Relaxed structures from a DFT study of the Ga vacancy at the Ga core of the 30° Shockley partial in GaP (F-43m)

They can include metastable forms and reference structures, such as a clean host or a free molecule. Learned potentials proposed many of the starting structures, and made any amorphous part.

The defect in the dipole's cell (Ga287P288, charge +2, net moment 1 μB), relaxed in r2SCAN:
575
Lattice="20.6184 -18.908 0.9328 19.5518 18.908 -0.8187 0 0 15.4207" pbc="T T T"
P 12.013 9.044 -0.331
Ga 27.623 9.819 -0.274
P 16.533 5.9 -0.163
Ga 25.433 6.685 -0.169
P 18.736 9.039 -0.156
P 25.409 9.036 -0.192
Ga 14.254 9.832 -0.225
P 14.276 12.204 -0.217
Ga 23.185 12.962 -0.151
Ga 16.6 3.543 -0.091
P 23.223 5.89 -0.121
Ga 18.763 6.68 -0.129
Ga 20.963 9.82 -0.147
P 20.964 12.18 -0.128
Ga 16.52 12.978 -0.143
P 16.575 15.342 -0.077
P 23.207 15.321 -0.089
P 21.072 2.744 -0.035
Ga 23.283 3.534 -0.047
Ga 18.821 16.136 -0.045
P 12.475 -0.442 0.148
P 18.984 -0.395 0.089
Ga 14.632 0.398 0.069
Ga 21.201 0.387 0.087
P 16.892 -3.537 0.214
P 23.614 -3.535 0.239
Ga 19.111 -2.752 0.192
P 25.747 -0.382 0.154
Ga 12.496 -2.807 0.28
Ga 25.845 -2.742 0.3
Ga 27.98 0.431 0.275
P 28.169 -6.672 0.415
Ga 10.316 -6.058 0.446
Ga 30.399 -5.83 0.515
P 10.347 -3.744 0.453
P 30.422 -3.438 0.46
P 8.073 -6.747 0.566
Ga 5.861 -2.792 0.678
Ga 32.679 -2.59 0.743
P 5.9 -0.415 0.811
P 32.678 -0.207 0.927
Ga 3.751 0.424 0.907
P 39.61 -0.402 1.028
Ga 37.402 0.402 1.067
P 4.059 2.771 1.14
Ga 6.33 3.539 1.214
P 6.386 5.902 1.321
Ga 33.174 3.603 1.382
P 33.202 5.956 1.45
Ga 8.64 6.656 1.508
P 9.211 -0.603 1.613
P 10.988 2.695 1.631
P 30.998 2.787 1.606
Ga 28.754 6.731 1.636
P 28.747 9.073 1.641
Ga 10.892 9.855 1.572
Ga 13.215 3.529 1.746
P 13.162 5.892 1.67
Ga 15.399 6.681 1.747
P 15.382 9.046 1.714
Ga 24.296 9.817 1.744
Ga 26.596 3.562 1.824
P 19.884 5.892 1.809
P 26.554 5.915 1.753
Ga 22.105 6.676 1.804
P 22.077 9.034 1.779
Ga 17.618 9.825 1.767
P 17.631 12.188 1.784
P 24.292 12.172 1.761
Ga 19.863 12.972 1.808
P 17.728 2.75 1.862
P 24.402 2.746 1.886
Ga 19.949 3.534 1.879
P 19.911 15.334 1.873
Ga 22.14 16.131 1.865
P 15.662 -0.397 2.049
P 22.334 -0.403 2.026
Ga 11.304 0.372 2
Ga 17.874 0.395 2.017
Ga 24.542 0.387 2.022
P 18.016 -16.138 2.082
Ga 20.242 -15.338 2.063
P 20.24 -3.541 2.128
Ga 15.784 -2.755 2.143
Ga 22.464 -2.761 2.143
P 20.302 -12.977 2.15
Ga 15.874 -12.176 2.199
Ga 22.536 -12.191 2.169
P 15.869 -9.822 2.234
P 22.558 -9.827 2.205
Ga 18.095 -9.038 2.198
P 18.07 -6.681 2.191
P 24.794 -6.676 2.24
Ga 20.296 -5.899 2.184
P 13.577 -3.558 2.225
P 27.019 -3.5 2.247
P 29.263 -0.206 2.179
Ga 24.795 -9.044 2.256
Ga 13.616 -5.916 2.261
Ga 27.032 -5.875 2.315
Ga 9.189 -2.89 2.304
Ga 29.239 -2.577 2.309
P 29.279 -9.869 2.406
Ga 11.419 -9.067 2.365
P 11.407 -6.721 2.394
P 31.526 -6.667 2.46
Ga 6.956 -5.964 2.506
Ga 33.766 -5.88 2.617
P 6.973 -3.612 2.553
Ga 7.206 0.388 2.623
P 33.805 -3.498 2.659
Ga 36.07 -2.751 2.776
P 2.721 -0.408 2.838
Ga 33.961 0.441 2.84
P 36.191 -0.38 2.937
Ga 0.525 0.407 2.878
P 7.499 2.706 3.131
P 34.252 2.781 3.27
Ga 32.096 6.719 3.398
Ga 9.78 3.44 3.483
Ga 29.859 3.6 3.496
P 9.775 5.831 3.467
P 29.877 5.951 3.531
P 12.013 9.042 3.522
Ga 12.013 6.66 3.572
Ga 14.251 9.837 3.623
Ga 27.629 9.837 3.581
P 14.267 12.213 3.624
P 14.354 2.743 3.716
P 16.528 5.894 3.692
P 23.227 5.895 3.734
Ga 18.759 6.677 3.727
Ga 25.437 6.693 3.682
P 18.737 9.039 3.699
P 25.414 9.046 3.664
Ga 20.965 9.822 3.708
P 20.975 12.185 3.726
Ga 16.512 12.981 3.706
Ga 23.201 12.972 3.704
P 21.077 2.746 3.82
P 27.694 2.76 3.754
Ga 16.59 3.533 3.767
Ga 23.285 3.537 3.801
P 16.561 15.347 3.765
P 23.251 15.336 3.765
Ga 18.805 16.135 3.806
P 19.016 -0.399 3.942
Ga 14.482 0.393 3.946
Ga 21.222 0.39 3.941
Ga 27.815 0.384 3.872
P 21.335 -16.136 3.984
Ga 16.917 -15.333 4.021
Ga 23.575 -15.34 4.007
Ga 19.121 -2.757 4.047
P 12.237 -0.417 4.044
P 25.628 -0.408 3.989
P 16.966 -12.974 4.11
P 23.642 -12.98 4.099
Ga 19.192 -12.185 4.084
P 19.203 -9.826 4.122
Ga 21.433 -9.044 4.128
P 21.416 -6.685 4.119
Ga 16.957 -5.903 4.12
P 16.907 -3.546 4.068
P 23.596 -3.549 4.093
Ga 12.443 -2.77 4.139
Ga 25.824 -2.762 4.128
Ga 25.886 -12.203 4.171
P 25.916 -9.836 4.196
Ga 14.761 -9.048 4.174
P 14.74 -6.696 4.172
Ga 23.648 -5.909 4.151
P 12.545 -9.848 4.255
Ga 28.158 -9.056 4.306
P 28.167 -6.675 4.265
Ga 10.261 -5.897 4.31
P 10.223 -3.509 4.322
P 30.42 -3.462 4.276
P 8.063 -6.72 4.424
Ga 30.402 -5.854 4.356
Ga 5.933 -2.794 4.528
Ga 32.688 -2.757 4.604
P 6.176 -0.426 4.624
Ga 3.927 0.395 4.733
P 32.936 -0.381 4.847
P 39.538 -0.401 4.873
Ga 37.335 0.412 4.887
P 4.088 2.757 4.987
Ga 6.348 3.527 5.055
Ga 33.204 3.633 5.218
P 6.394 5.894 5.165
Ga 30.919 0.612 5.255
P 33.207 5.97 5.31
P 30.981 2.899 5.44
Ga 8.644 6.654 5.356
Ga 10.892 9.848 5.425
P 10.947 2.671 5.511
P 13.151 5.876 5.529
Ga 28.756 6.716 5.477
P 28.75 9.062 5.487
Ga 13.197 3.506 5.61
P 26.554 5.914 5.608
Ga 15.391 6.674 5.601
P 15.377 9.043 5.564
P 22.076 9.031 5.634
Ga 17.614 9.824 5.619
Ga 24.294 9.813 5.6
P 17.628 12.19 5.633
P 24.287 12.166 5.622
P 24.397 2.748 5.745
P 17.732 2.75 5.714
Ga 19.951 3.534 5.733
Ga 26.586 3.562 5.66
P 19.885 5.892 5.664
Ga 22.105 6.675 5.658
Ga 19.862 12.974 5.657
P 19.911 15.338 5.717
Ga 22.142 16.137 5.705
P 15.679 -0.402 5.848
Ga 17.884 0.395 5.841
P 17.998 -16.136 5.932
Ga 20.23 -15.337 5.917
P 22.326 -0.403 5.9
P 28.965 -0.396 5.903
Ga 24.528 0.394 5.893
P 20.293 -12.978 6.004
Ga 22.527 -12.19 6.024
Ga 20.295 -5.9 6.042
P 13.579 -3.564 6.046
P 20.24 -3.541 5.99
Ga 15.785 -2.76 5.983
Ga 22.463 -2.762 6.002
Ga 11.182 0.363 6.05
Ga 15.877 -12.168 6.052
P 15.872 -9.817 6.094
P 22.55 -9.829 6.06
Ga 24.788 -9.053 6.113
Ga 18.095 -9.036 6.056
P 18.07 -6.679 6.051
P 24.782 -6.688 6.094
Ga 13.62 -5.921 6.1
P 26.988 -3.538 6.094
Ga 11.42 -9.074 6.182
P 11.409 -6.729 6.184
Ga 27.019 -5.907 6.169
Ga 29.231 -2.754 6.153
P 29.28 -9.872 6.257
P 31.526 -6.676 6.315
Ga 6.951 -5.975 6.377
P 6.951 -3.628 6.448
Ga 9.159 -2.888 6.372
Ga 33.775 -5.918 6.485
P 33.821 -3.543 6.541
Ga 36.085 -2.774 6.637
P 2.733 -0.398 6.627
Ga 0.523 0.407 6.681
Ga 7.083 0.406 6.674
P 36.246 -0.401 6.82
Ga 34.073 0.457 6.821
P 7.463 2.734 7.007
P 9.158 -0.597 7.058
P 34.246 2.8 7.127
P 9.766 5.843 7.325
Ga 32.101 6.752 7.257
Ga 9.758 3.46 7.352
Ga 29.851 3.644 7.395
P 29.882 5.976 7.396
Ga 12.01 6.661 7.428
P 12.013 9.041 7.378
Ga 27.627 9.812 7.436
P 16.532 5.902 7.546
Ga 25.434 6.684 7.541
P 25.41 9.035 7.52
Ga 14.255 9.825 7.483
P 14.277 12.197 7.49
P 14.377 2.743 7.57
P 27.701 2.783 7.605
Ga 16.6 3.544 7.619
P 23.224 5.891 7.592
Ga 18.762 6.68 7.581
P 18.735 9.04 7.553
Ga 20.962 9.82 7.563
P 20.963 12.18 7.58
Ga 16.521 12.974 7.563
Ga 23.185 12.962 7.559
P 16.576 15.342 7.627
P 23.206 15.32 7.62
P 21.072 2.744 7.679
Ga 23.281 3.536 7.662
Ga 18.824 16.137 7.662
P 21.334 -16.138 7.828
Ga 23.579 -15.345 7.849
P 18.982 -0.395 7.805
P 25.675 -0.406 7.839
Ga 14.633 0.398 7.781
Ga 21.197 0.388 7.806
Ga 27.851 0.444 7.806
Ga 16.925 -15.326 7.878
P 23.642 -12.985 7.945
Ga 19.195 -12.184 7.941
P 16.892 -3.538 7.925
P 23.604 -3.544 7.948
Ga 19.11 -2.753 7.904
P 12.476 -0.442 7.86
P 16.967 -12.97 7.966
Ga 25.889 -12.216 8.02
P 19.206 -9.825 7.978
P 25.915 -9.846 8.05
Ga 14.755 -9.036 8.03
Ga 21.435 -9.044 7.985
P 14.728 -6.682 8.03
P 21.42 -6.683 7.975
Ga 16.949 -5.895 7.977
Ga 23.651 -5.907 8.008
Ga 12.496 -2.808 7.991
Ga 25.836 -2.769 7.992
P 12.53 -9.81 8.112
P 28.164 -6.686 8.122
P 30.419 -3.483 8.146
Ga 28.158 -9.068 8.162
Ga 10.317 -6.059 8.156
Ga 30.404 -5.881 8.217
P 10.348 -3.745 8.164
P 8.075 -6.752 8.277
Ga 5.861 -2.793 8.387
Ga 32.693 -2.779 8.469
P 5.9 -0.415 8.518
Ga 3.75 0.423 8.611
P 32.938 -0.395 8.736
P 39.597 -0.399 8.73
Ga 37.39 0.411 8.764
P 4.058 2.77 8.848
Ga 6.33 3.538 8.924
P 6.384 5.9 9.031
Ga 33.216 3.648 9.092
P 33.212 5.98 9.162
Ga 8.639 6.652 9.219
P 9.21 -0.603 9.323
Ga 30.973 0.635 9.274
P 10.987 2.695 9.342
P 30.992 2.919 9.323
Ga 28.761 6.722 9.35
Ga 10.892 9.842 9.285
P 13.161 5.892 9.381
P 15.381 9.046 9.426
P 28.752 9.064 9.352
Ga 13.215 3.53 9.457
Ga 26.593 3.563 9.539
P 19.884 5.893 9.52
P 26.559 5.913 9.466
Ga 15.398 6.681 9.458
Ga 22.105 6.677 9.516
P 22.077 9.034 9.489
Ga 17.617 9.824 9.476
Ga 24.296 9.816 9.455
P 17.631 12.187 9.493
P 24.292 12.172 9.471
Ga 19.863 12.972 9.516
P 24.405 2.746 9.6
P 17.728 2.751 9.574
Ga 19.95 3.535 9.592
P 19.912 15.334 9.581
Ga 22.141 16.131 9.574
P 22.346 -0.402 9.745
Ga 11.303 0.372 9.711
Ga 17.875 0.396 9.732
P 18.005 -16.134 9.789
Ga 20.239 -15.338 9.77
P 20.243 -3.538 9.84
P 15.662 -0.396 9.762
P 28.996 -0.388 9.794
Ga 24.553 0.392 9.75
P 20.297 -12.978 9.859
Ga 15.884 -12.162 9.91
Ga 22.532 -12.195 9.879
P 15.874 -9.813 9.945
P 22.553 -9.832 9.915
Ga 18.098 -9.033 9.909
P 18.073 -6.677 9.901
Ga 20.298 -5.897 9.895
P 13.578 -3.558 9.936
Ga 15.784 -2.754 9.854
Ga 22.467 -2.76 9.857
Ga 24.79 -9.055 9.967
P 24.784 -6.688 9.95
Ga 13.617 -5.916 9.972
Ga 27.022 -5.91 10.028
P 26.992 -3.537 9.957
Ga 9.189 -2.891 10.014
Ga 29.235 -2.764 10.027
P 29.278 -9.874 10.117
Ga 11.422 -9.068 10.076
P 11.408 -6.723 10.105
P 31.528 -6.681 10.177
Ga 6.957 -5.966 10.216
Ga 33.779 -5.925 10.345
P 6.973 -3.614 10.263
Ga 7.204 0.388 10.331
P 33.825 -3.55 10.403
Ga 36.088 -2.776 10.494
P 2.724 -0.408 10.542
Ga 0.53 0.409 10.579
P 36.259 -0.401 10.673
Ga 34.088 0.463 10.72
P 7.498 2.705 10.841
P 34.253 2.808 10.995
Ga 32.111 6.728 11.124
Ga 9.78 3.44 11.194
P 9.774 5.831 11.179
P 12.012 9.041 11.239
Ga 29.862 3.636 11.298
P 29.887 5.968 11.264
Ga 12.012 6.659 11.285
Ga 14.253 9.828 11.342
Ga 27.631 9.833 11.292
P 14.353 2.743 11.427
P 16.527 5.895 11.403
P 23.229 5.894 11.445
Ga 18.758 6.678 11.438
Ga 25.439 6.689 11.399
P 18.736 9.039 11.41
P 25.416 9.043 11.374
Ga 20.964 9.823 11.418
P 14.271 12.201 11.355
P 20.974 12.186 11.436
Ga 16.516 12.971 11.42
Ga 23.2 12.973 11.414
P 21.082 2.746 11.532
P 27.709 2.778 11.474
Ga 16.589 3.534 11.478
Ga 23.29 3.537 11.521
P 16.57 15.335 11.485
P 23.25 15.337 11.475
Ga 18.812 16.132 11.518
P 21.334 -16.135 11.69
Ga 16.932 -15.322 11.739
Ga 23.576 -15.34 11.715
P 19.025 -0.396 11.656
P 25.687 -0.404 11.704
Ga 14.48 0.393 11.656
Ga 21.235 0.391 11.662
Ga 27.868 0.441 11.719
P 16.969 -12.965 11.823
P 23.642 -12.98 11.809
Ga 19.197 -12.181 11.796
P 19.206 -9.822 11.833
Ga 21.436 -9.041 11.84
P 21.42 -6.68 11.83
Ga 16.96 -5.899 11.831
P 16.91 -3.543 11.778
P 23.605 -3.542 11.805
Ga 12.442 -2.77 11.85
Ga 19.124 -2.754 11.759
P 12.235 -0.417 11.755
Ga 25.885 -12.205 11.881
P 25.915 -9.837 11.908
Ga 14.765 -9.043 11.887
P 14.743 -6.692 11.883
Ga 23.652 -5.905 11.865
Ga 25.838 -2.766 11.859
P 12.55 -9.843 11.969
Ga 28.158 -9.061 12.02
P 28.167 -6.68 11.981
Ga 10.261 -5.898 12.02
P 10.223 -3.51 12.033
P 30.425 -3.474 12.012
P 8.064 -6.723 12.134
Ga 30.406 -5.87 12.077
Ga 5.932 -2.794 12.238
Ga 32.706 -2.766 12.334
P 6.175 -0.425 12.333
Ga 3.927 0.397 12.442
P 32.977 -0.399 12.622
P 39.574 -0.405 12.584
Ga 37.388 0.416 12.624
P 4.087 2.759 12.696
Ga 6.347 3.528 12.765
P 6.394 5.896 12.876
Ga 33.226 3.637 12.982
P 33.217 5.974 13.033
Ga 8.644 6.657 13.068
Ga 10.892 9.857 13.141
P 10.946 2.671 13.222
P 31.006 2.909 13.212
P 13.151 5.876 13.241
Ga 28.758 6.721 13.209
P 28.75 9.066 13.203
Ga 31.041 0.614 13.319
Ga 13.196 3.506 13.321
P 26.558 5.91 13.322
Ga 15.391 6.673 13.314
P 15.378 9.04 13.281
P 22.075 9.032 13.344
Ga 17.615 9.823 13.332
Ga 24.294 9.814 13.309
P 17.631 12.187 13.349
P 24.286 12.167 13.331
P 17.732 2.75 13.423
Ga 19.952 3.535 13.443
Ga 26.598 3.556 13.412
P 19.885 5.893 13.373
Ga 22.105 6.675 13.369
Ga 19.864 12.973 13.369
P 19.914 15.336 13.431
Ga 22.144 16.137 13.417
Ga 17.884 0.395 13.55
P 24.408 2.745 13.458
P 18.009 -16.131 13.647
Ga 20.238 -15.333 13.627
P 15.679 -0.402 13.557
P 22.361 -0.398 13.612
Ga 24.581 0.391 13.633
P 20.298 -12.974 13.715
Ga 22.53 -12.186 13.735
P 20.246 -3.536 13.7
Ga 15.785 -2.759 13.693
Ga 22.471 -2.756 13.717
P 29.01 -0.375 13.689
Ga 15.885 -12.162 13.772
P 15.876 -9.812 13.807
P 22.554 -9.825 13.771
Ga 18.1 -9.031 13.768
Ga 24.791 -9.048 13.825
P 18.074 -6.675 13.762
P 24.786 -6.683 13.807
Ga 13.62 -5.92 13.811
Ga 20.3 -5.895 13.753
P 13.58 -3.564 13.756
P 26.995 -3.529 13.817
Ga 11.18 0.364 13.76
Ga 11.421 -9.072 13.896
P 11.409 -6.728 13.895
Ga 27.023 -5.899 13.886
Ga 29.24 -2.745 13.899
P 29.28 -9.868 13.971
P 31.525 -6.665 14.041
Ga 6.95 -5.974 14.086
Ga 9.158 -2.888 14.082
Ga 33.772 -5.899 14.209
P 6.95 -3.627 14.158
P 33.816 -3.527 14.28
P 2.743 -0.399 14.341
Ga 36.087 -2.774 14.352
Ga 0.536 0.408 14.401
Ga 7.081 0.406 14.385
P 36.308 -0.411 14.53
Ga 34.128 0.394 14.656
P 7.462 2.735 14.717
P 9.156 -0.597 14.769
P 34.281 2.776 14.858
P 9.767 5.845 15.036
Ga 32.096 6.75 14.979
Ga 9.758 3.461 15.062
P 29.882 5.972 15.122
Ga 12.01 6.664 15.139
Ga 29.879 3.626 15.188
P 14.377 2.742 15.28
P 27.719 2.768 15.329
P 21.339 -16.136 15.54
Ga 16.931 -15.323 15.598
Ga 23.582 -15.343 15.561
P 16.976 -12.967 15.68
P 23.645 -12.982 15.656
Ga 19.2 -12.18 15.654
Ga 25.891 -12.211 15.731
P 19.21 -9.822 15.689
Ga 14.755 -9.036 15.742
Ga 21.439 -9.038 15.697
P 14.729 -6.682 15.741
P 21.425 -6.678 15.686
Ga 16.949 -5.895 15.687
Ga 23.657 -5.897 15.721
P 12.531 -9.81 15.825
P 25.918 -9.84 15.761
Ga 28.159 -9.055 15.874
